DFT results

Task: estimate the r2SCAN result for Li2MnSiSe4 in I-42m (+0.75% biaxial strain in the (001) plane).
Answer: theoretical band gap 1.97 eV

Task: estimate the rVV10 result for C8H10Se4 in P21.
Answer: theoretical band gap 1.21 eV

Task: estimate the PBEsol result for ordered ZnS0.5Se0.25Te0.25 in Aem2 (remark: doubtful: it relaxed to a cell whose proportions differ from the given one's by over 8%).
Answer: theoretical band gap 0.96 eV

Task: estimate the HSE12s result for Ir3Co in I4/mmm (-2% uniaxial strain along [001]).
Answer: theoretical band gap 0.00 eV